DFT results

| compound | symmetry | theory | result |
|---|---|---|---|
| ZrTi2Fe2Rh3Sn3 | P3m1 | r2SCAN | largest atomic magnetic moment 2.43 μ_B; energy change from FM to the most stable non-FM ordering -121 meV per magnetic atom |
| monoclinic Li2MnScCrO5 | Cc, #9 | r2SCAN | heat of formation -2.60 eV atom⁻¹ |